Computed values

rutile TiO2 supercell (8 formula units) with 4 Hf substituting for Ti, one quasi-random cell, stress-free, space group Cm, the ideal rutile cell's axes a ≤ b
functional: PBEsol on r2SCAN+rVV10 geometries
remark: this method missed its lab check
clamped-ion permittivity ε_∞,a: 5.67
electronic dielectric constant ε_∞ along b: 5.67
ε_∞ along c: 6.59

the gas-phase reaction NbF4(NHMe) → NbF4 + NHMe
functional: ωB97M(2)//PBE0-D3(BJ)
remark: not checked against measurements
DH_298 (bond dissociation enthalpy): 331.4 kJ/mol

C on the Si site at the coincidence interface between B20 CoSi(001) and O-terminated α-quartz SiO2(0001), one solute atom per 1.54 nm², matched at 8:7 surface cells, rotated by 0°, SiO2 strained by 2.9% and 1.8%
functional: DFT (PBEsol)
remark: not checked against measurements; an idealized interface, with no sites tried inside the SiO2; the partner has distorted; the host has moments that may be an artifact; the interface was relaxed in a higher electronic state; the solute relaxes over 1 Å off that site
segregation energy at the most stable site, relative to a substitutional site in bulk CoSi (negative = favorable segregation): -1.56 eV

bare (110)-oriented tungsten surface, B atom (bonded to 3 Cl, and to 3 W of the surface) of intact adsorbed BCl3, coverage 0.88 per nm²
functional: r2SCAN ΔSCF on r2SCAN+rVV10 geometries
remark: its lab check passed, but had no case like this; at best metastable, as a reacted form is lower
B 1s core-level binding energy (CLBE, Fermi-level reference, aligned to one measured peak): 191.78 eV

gaseous ZrF, name: zirconium monofluoride
functional: binary-encounter-Bethe (BEB) theory on Hartree-Fock orbitals with an ωB97M-V threshold
remark: not checked against measurements; Hartree-Fock's electronic state may differ from DFT's; a ground state's spin is unsure
total ionization cross section at an incident electron energy of 50 eV: 6.49 Å²
total ionization cross section at an incident electron energy of 70 eV: 6.45 Å²
total ionization cross section at an incident electron energy of 100 eV: 6.09 Å²
total ionization cross section at an incident electron energy of 200 eV: 4.77 Å²
total ionization cross section at an incident electron energy of 500 eV: 2.83 Å²
total ionization cross section at an incident electron energy of 1000 eV: 1.74 Å²

a-InGaZnO (In:Ga:Zn = 2:1:1), Zn atom (neighbours O at 1.89, 1.91 and 2.06 Å; H at 1.66 Å; nearest metal In at 2.88 Å; 1.66 Å from the defect) at an O vacancy holding one H (charge -1; as H on metal; the missing O was bonded to 3 In and 1 Zn; nearest metals Ga at 1.6 Å, In at 1.7 Å, In at 2.4 Å, Zn at 3.0 Å and In at 3.6 Å)
functional: r2SCAN ΔSCF
remark: not checked against measurements; a learned potential made the glass; metals trap two of the electrons, and in HSE06 such forms are almost never as stable as charge +1; without the cell's charged background, about 0.2 eV higher per unit of positive charge
Zn 2p core-level binding energy shift relative to the Zn average in the defect-free film: 0.09 eV

hydroxylated m-ZrO2 (-111) surface, bridging OH density 4.5 nm⁻², etch step *Zr + *OH + HCl(g) → *Zr-Cl + H2O(g) (HCl turning OH into H2O), 1.33 nm² cell
functional: RPBE//r2SCAN+rVV10
remark: not checked against measurements
energy of the separated products relative to the separated reactants: -0.54 eV
ΔE_rxn (separated reactants → separated products, most favourable site found): -0.54 eV
energy of the adsorbed product state with respect to the separated reactants: -1.18 eV
energy change on desorption of the gaseous product: 0.64 eV

aqueous conversion of [Sc(C2O4)(H2O)5]⁺ (capped trigonal prismatic, singlet, ligand bound by 2 carboxyl O) to [Sc(C2O4)(H2O)6]⁺ (square antiprismatic, singlet, ligand bound by 2 carboxyl O), balanced by liquid water; ligand, in any protonation state: oxalate
functional: PBE0-D3(BJ)/SMD//B3LYP-D4 with no outer waters
remark: not checked against measurements
standard ΔG at 25 °C: 17.2 kJ/mol